Zr4CN3 in Pm by r2SCAN meta-GGA -> V/N 13.9 Å^3/atom